We ran PBEsol+D3(BJ) on a (10-10)-oriented surface of cadmium mercury sulfide (CdHgS2) (space group No. 166) (5.9 Å film) and found that its electron affinity is 4.2 eV.

When the Ge(Fe) defect in lithium lanthanum iron oxide (LiLa2FeO6) (space group No. 148) (1 in 4) is calculated with DFT-r2SCAN (remark: not the ground state), the substitution energy is 0.4 eV.

When Nb4AuSiC2 (space group P-6m2) is calculated with rMS-RPBEl, the density of states within about 0.4 eV of the Fermi level is 0.472 states/eV per atom.

We ran DFT-r2SCAN on a (10-10)-oriented surface of tantalum chromium aluminum carbide (TaCrAlC) (space group No. 186) (12.9 Å film) and found that its calculated band gap is 0.0 eV.